{"formula": "cadmium (Cd)", "sg": "R-3m, No. 166", "xc": "PBEsol", "density of states within about 0.2 eV of the Fermi level [states/eV per atom]": 0.359, "energy relative to the hcp structure [meV/atom]": 16.45}
{"formula": "Cr6Cu2CN", "sg": "Fm-3m", "case": "+3.6% biaxial strain in the (111) plane", "xc": "r2SCAN", "density of states within about 0.2 eV of the Fermi level [states/eV per atom]": 1.251, "energy relative to the unstrained cell [meV/atom]": 24.79, "mean in-plane stress, positive in tension [GPa]": 10.22}
{"formula": "RuCo3Ge2Si2", "sg": "Cm, No. 8", "xc": "PBE", "density of states within about 0.2 eV of the Fermi level [states/eV per atom]": 0.620}
{"formula": "RuNbO4", "sg": "Cmmm", "case": "at 15 GPa", "xc": "BLYP", "density of states within about 0.2 eV of the Fermi level [states/eV per atom]": 0.618}